Calculated properties

Pd/Pd(100) at −2% strain, 530 K and 0.5 ML/s
functional: VASP (PBE)
energy barrier for adatom migration on a terrace: 0.698 eV
log10 of the number of islands per cm²: 12.04
uncovered seed fraction at 1 ML: 16.0 %
fraction of atoms exchanged into the seed layer: 0.0 %

actinium gallium silicide (AcGaSi) (#198), (110) surface
functional: r²SCAN
E_surf: 0.91 J m⁻²

alpha-ErAlB4
functional: BEEF-vdW
formation energy: -0.51 eV per atom

cadmium iodide (CdI) (#164)
functional: r2SCAN+D4
mean atomic volume: 37.9 Å³/atom

Zn2SbI (I-42d)
functional: HSE
calculated Eg (direct): 2.11 eV

HgIn2Se4 (I-42m)
functional: r2SCAN with spin-orbit coupling
energy separation between the valence-band maximum and the split-off band in r2SCAN: 0.317 eV
spin splitting at the top of the valence band with the r2SCAN meta-GGA: 0.000 meV
valence-band-edge Rashba constant calculated with r²SCAN: 0.07 eV Å
CBM spin splitting (r2SCAN): 1 meV
Rashba coupling strength αR at the bottom of the conduction band in r2SCAN: 0.13 eV Å

GaN: the GaN(10−10) surface with 1 O and 3 H added, structure d10680
functional: r²SCAN
energy relative to the initial configuration: -0.84 eV

Y3Pd2 (R-3)
functional: r²SCAN
formation energy: -0.73 eV per atom

GaInSb2
functional: VASP (mBJ)
coefficient of radiative recombination (B): 0.240 10⁻¹⁰ cm³/s
log₁₀ Cn (direct Auger): -26.05 cm⁶/s
height of the lowest side valley (X or L): 0.333 eV

SiC: 4H-SiC with 1 B, 2 C and 1 N added, and 1 Si removed, in charge state +1, structure e28de1
functional: our DFT code (PBEsol)
energy relative to the initial configuration: -2.35 eV

HO–Si–O–Si–CN dimer under +0.5% strain
functional: Quantum ESPRESSO (PBE, equivalent core)
N(1s) core-electron binding energy shift: -1.30 eV
ΔBE(Si 2p, left atom): 1.63 eV
Si 2p core-level shift of the right atom: 1.62 eV

B1 NpAs, (100) surface
functional: RPBE
Ead of H using RPBE: 0.86 eV
CO adsorption energy (RPBE): -0.85 eV
ΔE_H* − ΔE_CO* from RPBE: 1.71 eV